With r2SCAN, we obtain for WFeNiIr [I-4m2] an absolute local spin moment on W including SOC of 0.22 μ_B, an absolute local spin moment on Fe including SOC of 2.77 μ_B, an absolute local spin moment on Ni including SOC of 0.18 μ_B and a total spin moment M_spin with spin–orbit coupling (SOC) of 2.68 μB per formula unit.
With r2SCAN, we obtain for hexagonal Fe2 Hf3 In3 [P-62m] an absolute local spin moment on Hf including SOC of 0.28 μ_B, an absolute local spin moment on Fe including SOC of 2.09 μ_B and a total spin moment M_spin with spin–orbit coupling (SOC) of 2.60 μB per formula unit.
Calculations on monoclinic Cr1 Mn1 S3 Tl1 [P21/m] with r2SCAN yield an absolute local spin moment on Mn including SOC of 3.81 μ_B and an absolute local spin moment on Cr including SOC of 2.72 μ_B.
With r2SCAN, we obtain for tetragonal Am2 Ba1 Fr2 O7 [I4/mmm] an absolute local spin moment on Am including SOC of 3.60 μ_B.